Computed values

HfHgGa2 [P4/mmm, #123] | r2SCAN | K_0: 110 GPa
Zr4TiS5 [C2/m, #12] | r2SCAN | mass density: 4.964 g cm⁻³ | ⟨d_NN⟩: 2.475 Å | unit cell dimension a: 11.19 Å | b lattice parameter: 5.132 Å | c-axis lattice parameter: 7.027 Å | β angle of the conventional unit cell: 108.2 °
Zr3As [I-4] | PET-OMat-S (machine-learned potential) | Hill-averaged shear modulus G_H: 60.45 GPa | E_Hill: 154.2 GPa | C11: 197.8 GPa | C12: 78.99 GPa | C13: 68.55 GPa | C33: 202.1 GPa
Sr2TaNO3 [Immm, #71], external pressure of 6 GPa | PBEsol (remark: doubtful) | conduction-band effective mass: 0.23 m_e
C4H5IN2O [P-1], at 4 GPa | rVV10 (remark: doubtful: the cell isn't fully relaxed) | conduction-band effective mass: 1.46 m_e
CdAlF5 [Immm, #71] | HSE06 | atomic volume: 13.3 A^3/atom
4H-GeC, -1.5% axial strain in the [0001] direction | PBEsol (remark: without LO-TO splitting) | highest-frequency Γ mode without LO–TO splitting: 792 1/cm
Hf2Al [I4/mmm] | r2SCAN | mass density: 10.58 g cm⁻³ | ⟨d_NN⟩: 2.931 Å | unit cell dimension a: 3.353 Å | c-axis lattice parameter: 10.72 Å | average Hf-site bond length (10 nearest neighbors): 3.062 Å; vs lab value: Hf2Al (I4/mcm): density = 10.283 g/cm³ (X-ray)
TiWNi2Si2 [P2_1/m, #11], external pressure of 10 GPa | r2SCAN | theoretical band-gap energy: 0.00 eV
ZrMo2C2 [Immm, #71] | SCAN+rVV10 (remark: doubtful: it includes the strain energy of another functional's geometry) | formation enthalpy: -0.40 eV atom⁻¹
Cs2NbBr4I2 [I4/mmm, #139] | r2SCAN | formation enthalpy: -1.55 eV atom⁻¹
Ti2NbSiGe5 [C2, #5] | HSE06 | theoretical band-gap energy: 0.00 eV